DFT results

## Heusler LiIrGa$_{2}$, r²SCAN geometry
PBEsol results
mean Fermi velocity: 9.01 ×10⁵ m/s